DFT results

According to PBE, tetragonal Mg$_2$Ni [#140] has a relative energy E$_{rel}$ (reference: P6222 structure) of 2.56 meV per atom.

At the PBE level, tetragonal MnO$_3$Sr [#140] shows a mass density of 5.640 g/cc, a mean nearest-neighbour (NN) spacing of 2.059 Å, a lattice constant a of 5.408 Å, a c of 7.673 Å and a Sr-site bond length averaged over the 8 nearest neighbours of 2.668 Å.

At the MACE-MPA-0 (machine-learned potential) level, HfZrO4 [P-4m2] (remark: without LO-TO splitting) shows a highest-frequency Γ mode without LO–TO splitting of 630 1/cm.

According to PET-OMAD-S (machine-learned potential), rhombohedral ordered In$_{0.8}$Al$_{0.2}$Sb$_{0.4}$As$_{0.6}$ [#160] (remark: without LO-TO splitting) has a highest-frequency Γ mode without LO–TO splitting of 343 1/cm.

At the MACE-MPA-0 (machine-learned potential) level, AgSbSeTe [P3m1] (-1% biaxial strain in the (0001) plane) shows an average volume per atom of 26.8 A^3/atom.

According to PBEsol, an ultrathin sheet of AsBiS$_3$ has an ionization potential (IP) of 6.04 eV.

According to PW91, an ultrathin sheet of BiSbSnTe$_4$ has an electron affinity of 4.43 eV.

According to PBE+U, trigonal Co$_2$NiO$_{10}$Zn$_7$ [#156] has an average volume per atom of 12.4 A^3/atom.

At the PBEsol level, GeSb2Se4 [R-3m] (-0.75% biaxial strain in the (0001) plane) shows an average volume per atom of 23.4 A^3/atom.

At the PBEsol level, rhombohedral C$_2$NbSi [#160] shows an average volume per atom of 12.1 A^3/atom.

At the PET-OMAD-S (machine-learned potential) level, monoclinic ordered Sc$_{0.5}$In$_{0.5}$N [#12] shows a formation energy per atom of -0.91 eV atom⁻¹.

According to PBEsol, orthorhombic Si$_4$Ta$_5$TiZr$_2$ [#35] (-1% uniaxial strain parallel to [010]) has a calculated band gap of 0.00 eV.

At the r2SCAN level, Cd2HfZrO6 [Fm-3m] (remark: doubtful) shows a density of electronic states g(E) within roughly 0.2 eV on either side of the Fermi level of 0.024 states/eV per atom.

According to PBE, AgIn [P-3m1] (+3% biaxial strain in the (0001) plane) has a calculated band gap of 0.00 eV.

According to PBEsol, rhombohedral Ba$_2$O$_6$SbTa [#148] (remark: doubtful: the cell is unstable against strain in DFT) has a c$_{11}$ of 111.8 GPa, a c$_{12}$ of 223.3 GPa, a c$_{13}$ of 98.16 GPa, a c$_{33}$ of 191.5 GPa and a c$_{44}$ of -10.83 GPa.

According to LDA, an ultrathin sheet of PtSnTe$_4$ has a workfunction of 4.94 eV.

According to PBE, tetragonal Al$_2$NiRh [#123] (-1.2% uniaxial strain parallel to [001]) (remark: without LO-TO splitting) has a highest-frequency Γ mode without LO–TO splitting of 393 1/cm.

According to LDA, tetragonal HgMnTe$_2$ [#115] (-1.5% equibiaxial strain in (001)) has a max. atomic spin moment m$_s$ of 3.897 μ_B, a strain-induced change in total energy of 1.753 meV per atom and an average in-plane stress (tensile positive) of -0.610 GPa.

According to LDA (VWN), hexagonal AuMg$_3$ [#194] (lattice parameters set to AuHg$_3$ values) (remark: doubtful) has a density of electronic states g(E) within roughly 0.2 eV on either side of the Fermi level of 0.400 states/eV per atom.

According to Stillinger-Weber (force field), trigonal ordered Cd$_{0.5}$Hg$_{0.5}$Te [#156] (remark: without LO-TO splitting) has a highest-frequency Γ mode without LO–TO splitting of 198 1/cm.

According to MACE-MPA-0 (machine-learned potential), orthorhombic AgCo [#51] has a total energy with respect to the P-6m2-ordered phase of -27.91 meV per atom.

According to SevenNet-l3i5+D3(BJ) (machine-learned potential), monoclinic ordered Al$_{0.2}$Ga$_{0.8}$P$_{0.2}$As$_{0.8}$ [#8] has a G$_{Hill}$ of 30.51 GPa, a Young's modulus (Voigt–Reuss–Hill average) of 79.81 GPa, a ν$_H$ of 0.308, a Vickers hardness H$_V$ from an empirical formula of 4.607 GPa, an isotropic aggregate V$_P$ of 4.811 km s⁻¹ and a speed of sound (shear waves, polycrystal) of 2.535 km s⁻¹.

According to PBE, an ultrathin sheet of Se$_4$VW has a mean nearest-neighbour (NN) spacing of 2.521 Å, a distance between the outermost atomic planes of 3.667 Å, a lattice constant a of 3.238 Å, a lattice parameter b of 5.990 Å and a V-site bond length averaged over the 8 nearest neighbours of 2.611 Å.

According to PBE0, cubic O$_8$SiZr$_3$ [#215] (lattice parameters set to Zr$_3$TiO$_8$ values) has a calculated lowest direct bandgap of 6.354 eV.

According to PBE, orthorhombic GaSn [#44] has a lattice constant a of 5.499 Å, a lattice parameter b of 16.63 Å, a c of 3.137 Å, a mass density of 6.547 g/cc, a mean nearest-neighbour (NN) spacing of 2.845 Å and a minimum distance from Sn to any other atom of 2.902 Å.

According to MS2, hexagonal SeTl [#194] (initialized in the wurtzite phase) has a density of electronic states g(E) within roughly 0.2 eV on either side of the Fermi level of 0.509 states/eV per atom and a mean Fermi speed of 5.585 10⁵ m/s.

At the vdW-DF-cx level, trigonal MoRu [#164] shows an average volume per atom of 14.6 A^3/atom.

At the PBEsol level, cubic perovskite MgO$_3$Sn shows an electron effective mass m* of 0.22 mₑ.

According to MACE-MPA-0 (machine-learned potential), monoclinic NbO$_6$YZn$_2$ [#9] has a lowest q = 0 optical phonon frequency ν$_{opt}$ (minus sign if imaginary) of 65.87 1/cm.

According to MACE-MPA-0+D3(BJ) (machine-learned potential), LaBiAl2O6 [R32] (remark: without LO-TO splitting) has a highest-frequency Γ mode without LO–TO splitting of 734 1/cm.

According to LDA, monoclinic CrOPdSe [#6] (-1.5% uniaxial strain parallel to [100]) has a lattice constant a of 5.048 Å, a lattice parameter b of 3.045 Å, a c of 7.149 Å, a mass density of 7.865 g/cc, a mean nearest-neighbour (NN) spacing of 2.060 Å and a smallest first-neighbour distance of oxygen of 1.936 Å.

According to PET-OMat-S (machine-learned potential), tetragonal FeLa$_2$RuSi$_2$ [#115] has a G$_{Hill}$ of 34.06 GPa, a Young's modulus (Voigt–Reuss–Hill average) of 85.85 GPa, a c$_{11}$ of 155.9 GPa, a c$_{12}$ of 56.43 GPa, a c$_{13}$ of 30.59 GPa and a c$_{33}$ of 60.16 GPa.